Simulation summary

crystal & case & functional & remark & E − Ewz [meV per formula unit] \\
\hline
Li-Hf codoped zincblende GaN with 4.17% and 8.33% of the cations replaced, respectively & fully relaxed Ga42Hf4Li2N48 supercell, one special quasi-random structure & DFT-r2SCAN & not checked against measurements & 49.5 \\
Ga-Y codoped zincblende AlN with 12.5% and 12.5% of the cations replaced, respectively & fully relaxed Al36Ga6Y6N48 supercell, one special quasi-random structure & r²SCAN+rVV10 & not checked against measurements & 46.6 \\
layered hexagonal (held flat) Al0.67Sc0.33N with C on 4.17% of the anion sites and O on 4.17% of the anion sites & fully relaxed Al32Sc16C2N44O2 supercell, one special quasi-random structure & DFT (LDA) & not checked against measurements & 45.6 \\
zinc blende GaN with Sr on 4.17% of the cation sites and Sn on 4.17% of the cation sites & stress-free, one quasi-random Ga44Sr2Sn2N48 cell & DFT-r2SCAN & not checked against measurements & 31.8 \\
rock-salt ZnO with 4.17% Al substitution and 2.08% compensating cation vacancies (both per cation site) & fully relaxed Zn45Al2O48 supercell, one special quasi-random structure & HSE06 on r²SCAN+rVV10 geometries & the same calculation in r2SCAN+rVV10 missed its lab check & 230.5 \\
(Be, Sn) co-doped layered hexagonal GaN with 4.17% Be and 4.17% Sn on the cation sites, layers held flat & fully relaxed Ga44Be2Sn2N48 supercell, one special quasi-random structure & DFT-r2SCAN & not checked against measurements & 469.0 \\